solid La(thd)3(bipy), molecular crystal, space group P-1, 2 formula units per primitive cell, hypothetical packing copied from the Dy analogue by rev-vdW-DF2 (remark: this method missed its lab check on differences between like compounds; this functional's sublimation energies depend on the pseudopotentials) => static sublimation energy (no vibrations) 216.4 kJ/mol, sublimation enthalpy at 298 K 212.1 kJ/mol, energy to separate the crystal into unrelaxed molecules 234.3 kJ/mol, energy change of a free molecule on relaxing from its shape in the crystal -17.9 kJ/mol
transfer of 2 Dy(C₅H₅)₂Cl units from the solid to the gas phase as Dy₂C₂₀Cl₂H₂₀, chain structure, space group P212121, 4 formula units per primitive cell by r2SCAN+rVV10//rev-vdW-DF2 (remark: the same calculation in rev-vdW-DF2 missed its lab check on differences between like compounds) => static sublimation energy (no vibrations) 156.6 kJ/mol, sublimation enthalpy at 298 K 150.4 kJ/mol
sublimation Er2(OtBu)2(C5H5)4(s) → Er2(OtBu)2(C5H5)4(g), crystal of discrete molecules packed in P21/c, 2 f.u. in the primitive cell by PBE0-D4//rev-vdW-DF2 (remark: the same calculation in rev-vdW-DF2 missed its lab check on differences between like compounds) => static sublimation energy (no vibrations) 142.0 kJ/mol, sublimation enthalpy at 298 K 137.9 kJ/mol, D4 dispersion part of the static sublimation energy 155.5 kJ/mol
solid C12H28GeN2O2Se (SMILES CC1(C)C[N+](C)(C)[Ge-]2([Se-])([O]1)[O]C(C)(C)C[N+]2(C)C), molecular crystal, space group P21/c, 4 formula units per primitive cell by r2SCAN+rVV10//rev-vdW-DF2 (remark: the same calculation in rev-vdW-DF2 missed its lab check on differences between like compounds) => static sublimation energy (no vibrations) 123.9 kJ/mol, sublimation enthalpy at 298 K (estimated as the static energy minus 2RT) 118.9 kJ/mol
solid V(S2CNEt2)2O, crystal of discrete molecules packed in P21/c, 4 f.u. in the primitive cell by PBE0-D4//rev-vdW-DF2 (remark: the same calculation in rev-vdW-DF2 missed its lab check on differences between like compounds) => static sublimation energy (no vibrations) 160.5 kJ/mol, sublimation enthalpy at 298 K (estimated as the static energy minus 2RT) 155.6 kJ/mol, D4 dispersion part of the static sublimation energy 145.3 kJ/mol